When Cd3Mg2Se3TeS (Cm) is calculated with DFT-PBEsol, the formation energy is -0.79 eV per atom.